According to LDA, Au_Ni in intermetallic Ni4AgIn in F-43m, No. 216 (1-in-16 replacement) (remark: not the ground state; doubtful) has a near-Fermi-level density of states (DOS, window half-width ≈ 0.4 eV) of 1.019 states/eV per atom.
At the r2SCAN level, Br_S in Th3P4-type La3S4 (1-in-16 replacement) (remark: doubtful: the average over energy may be far from the value at the Fermi level itself, and can even change the other way) shows a near-Fermi-level density of states (DOS, window half-width ≈ 0.4 eV) of 0.669 states/eV per atom.
At the PBEsol level, Mn_Ti (next to 8 Ga and 4 Ti) in intermetallic Ti3Ga5 in Pmmm, No. 47 (1-in-12 replacement) shows a near-Fermi-level density of states (DOS, window half-width ≈ 0.4 eV) of 0.536 states/eV per atom, a spin polarization around the Fermi energy of 4.82 %, a net spin magnetic moment per cell of 2.148 μB and a maximum spin magnetic moment on a single atom of 2.757 μB.
According to r²SCAN+SOC, neutral Sb_Nb (site 2 of 5) in TaNb12Sb3 (tantalum niobium antimonide) in Pmmm, No. 47 (32-atom supercell) (remark: doubtful: the average over energy may be far from the value at the Fermi level itself, and can even change the other way) has a near-Fermi-level density of states (DOS, window half-width ≈ 0.4 eV) of 0.674 states/eV per atom.
At the PBEsol level, Pt_Mn (11-fold site) in Mn2Ge (manganese germanide) in P63/mmc, No. 194 (1-in-24 replacement) shows a near-Fermi-level density of states (DOS, window half-width ≈ 0.4 eV) of 0.922 states/eV per atom, a spin polarization around the Fermi energy of -11.64 %, a net spin magnetic moment per cell of 46.2 μB and a maximum spin magnetic moment on a single atom of 2.269 μB.
At the r2SCAN level, a neutral Pt-on-Ga antisite (site 2 of 3) in Ba2Pt3PdGa4 in C222 (30-atom cell) shows a near-Fermi-level density of states (DOS, window half-width ≈ 0.4 eV) of 0.470 states/eV per atom.
According to r²SCAN+SOC, neutral Ta_Hf (site 2 of 2) in Hf3Ta4C7 (hafnium tantalum carbide) in C2/m, No. 12 (42-atom supercell) has a near-Fermi-level density of states (DOS, window half-width ≈ 0.4 eV) of 0.243 states/eV per atom.
According to r²SCAN+SOC, intermetallic Pd8AuSn6 in R-3, No. 148 has a near-Fermi-level density of states (DOS, window half-width ≈ 0.4 eV) of 0.376 states/eV per atom.
At the r²SCAN+rVV10 level, Sb_Se (next to 3 Mn and 1 Ti) in Mn2TiSe4 (manganese titanium selenide) in P1, No. 1 (1-in-20 replacement) shows a near-Fermi-level density of states (DOS, window half-width ≈ 0.4 eV) of 0.358 states/eV per atom, a spin polarization around the Fermi energy of 63.08 %, a net spin magnetic moment per cell of 48.98 μB and a maximum spin magnetic moment on a single atom of 4.446 μB.
At the r2SCAN level, Al substituting for Pt in Ca2Pt3Sn in R-3m (1 in 12) shows a near-Fermi-level density of states (DOS, window half-width ≈ 0.4 eV) of 0.435 states/eV per atom.
According to PBEsol, neutral Va_Nb in intermetallic NbCoNiAl in F-43m, No. 216 (32-atom supercell) has a near-Fermi-level density of states (DOS, window half-width ≈ 0.4 eV) of 0.949 states/eV per atom, a spin polarization around the Fermi energy of -4.69 %, a net spin magnetic moment per cell of 2.716 μB and a maximum spin magnetic moment on a single atom of 0.431 μB.
At the PBEsol level, Al4Co4Ni4CuAg3 in Immm, No. 71 shows a near-Fermi-level density of states (DOS, window half-width ≈ 0.4 eV) of 0.884 states/eV per atom, a spin polarization around the Fermi energy of -48.90 %, a maximum spin magnetic moment on a single atom of 0.870 μB and a ΔE_mix vs. Pmmm AlCoNiCu and Pmmm AlCoNiAg of 5.324 meV atom⁻¹.